Calculated properties

When a Sc_Ga-V_N pair in wurtzite gallium nitride (space group P63mc, no. 186) (charge -1, spin 1, about Cs symmetry, nucleus: Ga with 4 N at 1.92 to 1.95 Å, 5.42 Å from the atom with the most spin, mean of 2 alike) is calculated with PBEsol on HSE06 geometries (remark: the ground state is unsure), the e²qQ/h for ⁶⁹Ga is -5.15 MHz and the net spin within the atom's Voronoi cell is 0.012 electrons.